{"formula": "Y2GeRuO8", "sg": "C2", "xc": "DFT-HSE06", "calculated least direct gap [eV]": 1.97}
{"formula": "C6H5NO7PbS", "sg": "P-1", "xc": "DFT-HSE06", "calculated least direct gap [eV]": 2.99, "calculated band gap with spin-orbit coupling [eV]": 2.87, "calculated least direct gap with spin-orbit coupling [eV]": 2.98}
{"formula": "NaLi4TaO5", "sg": "C2/m", "xc": "DFT-HSE06", "calculated least direct gap [eV]": 5.44, "calculated band gap with spin-orbit coupling [eV]": 5.29, "calculated least direct gap with spin-orbit coupling [eV]": 5.34}
{"formula": "CsRbCu2ZrSe4", "sg": "P2", "xc": "DFT-HSE06", "calculated least direct gap [eV]": 3.00, "calculated band gap with spin-orbit coupling [eV]": 2.63}